| crystal | symmetry | method | lowest optical phonon frequency at Γ (imaginary shown as negative) [cm-1] |
|---|---|---|---|
| Ti2TaSn | Cmcm | PBEsol | 95.14 |